First-principles data

At the one-shot HSE06 on r2SCAN+rVV10 orbitals and geometries level, a free-standing (111) film of 5 cation layers cut from polar orthorhombic (Pca21) ZrO2 (polar axis c, with 1 × (NH2⁻ added on the positive face and H⁺ added on the negative face) per 46 Å² cell) (remark: not checked against measurements; sensitive to the arrangement of H; the k-mesh can miss a band edge) shows an ionisation energy (polarization's positive face) of 6.79 eV, an ionisation energy (polarization's negative face) of 6.73 eV, an electron affinity (polarization's positive face) of 1.64 eV, an electron affinity (polarization's negative face) of 1.58 eV and a theoretical band gap (counting any surface states) of 5.15 eV.

At the HSE06 on r2SCAN+rVV10 geometries level, a slab model of the orthorhombic Pca21 HfO2 (010) surface (free-standing, 6 cation layers) (polar axis c, with 1 NH3 taken up on each face per 26 Å² cell) (remark: not checked against measurements; sensitive to the arrangement of H; the k-mesh can miss a band edge) shows an ionisation energy (mean of both faces) of 6.00 eV, an electron affinity (mean of both faces) of 0.87 eV and a theoretical band gap (counting any surface states) of 5.13 eV.

At the one-shot HSE06 on r2SCAN+rVV10 orbitals and geometries level, a slab model of the orthorhombic Pca21 Hf0.5Zr0.5O2 (011) surface (free-standing, 7 cation layers) (polar axis c, Hf and Zr in alternate planes, bare) (remark: not checked against measurements; it may have no barrier to the lower form; only metastable; the k-mesh can miss a band edge) shows an ionisation energy (polarization's positive face) of 5.29 eV, an ionisation energy (polarization's negative face) of 7.11 eV, an electron affinity (polarization's positive face) of 1.43 eV, an electron affinity (polarization's negative face) of 3.26 eV and a theoretical band gap (counting any surface states) of 3.86 eV.